Computed values

Crystal  Space group  Case  Method  Nearest-neighbour distance of Mn in the bulk, charge state -1 [Å]  q_Löwdin(Mn), bulk, defect charge -1 [e]  Hirshfeld moment on the Mn atom in the bulk crystal (q = -1) [Bohr magnetons]
GaAs  F4̄3m, #216  Mn_Ga at the As core of the 30° Shockley partial dislocation, Burgers vector 1/6⟨112⟩, line along ⟨110⟩, glide plane (111), core structure: glide set, with its core atoms paired along the line, one defect per 16.0 Å of line  r²SCAN  2.49  1.06  4.35